DFT results

r2SCAN gives Cs$_2$AsNO$_6$ (space group #25) a mean atomic volume of 19 Å³ per atom.
HSE06 gives zirconium zinc indium nitride (Zr$_4$ZnInN$_2$) (space group #187) a mean atomic volume of 17 Å³ per atom.